DFT results

We ran optB86b-vdW on BaMg2AuSi [Fmm2] and found that its electronic density of states near the Fermi level (within about 0.4 eV) is 0.426 states/eV per atom. When a neutral Si-on-Al antisite in Sc3MnAl3Si2 [P31m] (27-atom cell) is calculated with r2SCAN (remark: not the ground state), the electronic density of states near the Fermi level (within about 0.4 eV) is 0.428 states/eV per atom, the spin polarization ratio near the Fermi energy is -22.15 %, the net spin magnetic moment per cell is 4.976 Bohr magnetons and the highest spin moment of any atom is 2.580 Bohr magnetons. When Si3C [P-1] is calculated with rMS-RPBEl, the electronic density of states near the Fermi level (within about 0.4 eV) is 0.196 states/eV per atom. When TaAsSe [Immm] is calculated with r2SCAN, the electronic density of states near the Fermi level (within about 0.4 eV) is 0.446 states/eV per atom. We ran PBEsol on La2FeCoSn2N2 [P-4m2] and found that its electronic density of states near the Fermi level (within about 0.4 eV) is 0.632 states/eV per atom, its spin polarization ratio near the Fermi energy is -40.77 %, its highest spin moment of any atom is 2.157 Bohr magnetons and its ΔE_mix vs. P4/nmm LaCoSnN and P4/nmm LaFeSnN is 11.09 meV per atom. We ran HSEsol on SnGe4C [Cm] and found that its electronic density of states near the Fermi level (within about 0.4 eV) is 0.084 states/eV per atom. When Zr_Sc in YScRhNi [F-43m] (1 out of 8) is calculated with r²SCAN+SOC, the electronic density of states near the Fermi level (within about 0.4 eV) is 0.613 states/eV per atom. When C_i^{0} in NbO-type molybdenum mononitride (24-atom host supercell) is calculated with r²SCAN+SOC, the electronic density of states near the Fermi level (within about 0.4 eV) is 0.331 states/eV per atom. We ran r2SCAN on Sc3Hf2N4 [C2/m] and found that its electronic density of states near the Fermi level (within about 0.4 eV) is 0.301 states/eV per atom. When Si_Ga in LaGa3 [P6_3/mmc] (1 out of 18) is calculated with HSE06, the electronic density of states near the Fermi level (within about 0.4 eV) is 0.229 states/eV per atom. We ran OFR2 on Rh_Zr^{0} in ZrRhAl5 [P4/mmm] (28-atom host supercell) and found that its electronic density of states near the Fermi level (within about 0.4 eV) is 0.306 states/eV per atom. We ran PBEsol on the (010) surface of Ti2Pd3 [Cmcm] (4.7 Å film) and found that its electronic density of states near the Fermi level (within about 0.4 eV) is 1.009 states/eV per atom. We ran BEEF-vdW on V_Ba^{0} (site 2 of 2) in Ba2NiP [R3m] (28-atom host supercell) and found that its electronic density of states near the Fermi level (within about 0.4 eV) is 0.654 states/eV per atom. We ran r2SCAN on Fe_Ir^{0} in Fe3IrSi4 [R3] (32-atom host supercell) and found that its electronic density of states near the Fermi level (within about 0.4 eV) is 0.527 states/eV per atom, its spin polarization ratio near the Fermi energy is -55.13 %, its net spin magnetic moment per cell is 13.39 Bohr magnetons and its highest spin moment of any atom is 1.450 Bohr magnetons. When Br_Se (next to 2 Au and 1 Mn) in MnAuSe4 [P2/m] (x_Br = 25%) is calculated with optB88-vdW, the electronic density of states near the Fermi level (within about 0.4 eV) is 0.486 states/eV per atom, the spin polarization ratio near the Fermi energy is -21.11 %, the net spin magnetic moment per cell is 1.828 Bohr magnetons and the highest spin moment of any atom is 2.060 Bohr magnetons. When a neutral Si interstitial in Hf4SiN3 [P63/mmc] (48-atom cell) is calculated with PBEsol, the electronic density of states near the Fermi level (within about 0.4 eV) is 0.364 states/eV per atom.